First-principles data

Ti2AlN MAX phase | LDA | density of states within about 0.4 eV of the Fermi level: 0.448 states/eV per atom
α-tin [Fd-3m, No. 227] | r2SCAN | density of states within about 0.4 eV of the Fermi level: 0.065 states/eV per atom
monoclinic NbW2MoSi8 [P2/m, No. 10], neutral missing silicon atom (VSi) (next to 2 Mo, 5 Si and 3 W), 24-atom simulation cell | LDA | density of states within about 0.4 eV of the Fermi level: 0.376 states/eV per atom
monoclinic CoNi3Si4 [Pm, No. 6], aluminum dopant on a nickel site (AlNi) (site 2 of 3), 8.33% Al-doped, at a (100) biaxial strain of +2% (ordered structure's axes) | PBE | density of states within about 0.4 eV of the Fermi level: 0.330 states/eV per atom
rhombohedral Ti2NP [R-3m, No. 166], selenium dopant on a phosphorus site (SeP), 25% Se-doped | optB88-vdW (remark: doubtful: the average over energy may be far from the value at the Fermi level itself, and can even change the other way) | density of states within about 0.4 eV of the Fermi level: 0.466 states/eV per atom
B2 IrAl, cadmium dopant on an aluminum site (CdAl), substitution level 1/16 | PBEsol | density of states within about 0.4 eV of the Fermi level: 0.199 states/eV per atom
orthorhombic ordered W0.5Mo0.5Si2 [Pmmn, No. 59] | LDA | density of states within about 0.4 eV of the Fermi level: 0.129 states/eV per atom
trigonal HfNb3Al2C2 [P3m1, No. 156] | PBE | density of states within about 0.4 eV of the Fermi level: 0.352 states/eV per atom